Calculated properties

the (211) tetragonal MgCdSn2P4 surface (I-4) was studied in DFT (r2SCAN), where its surface energy equals 0.78 J/m2. Within DFT (r2SCAN), the (101) tetragonal Al2GeSe surface (I-42d) (remark: may be polar) is found to have a surface energy of 0.87 J/m2.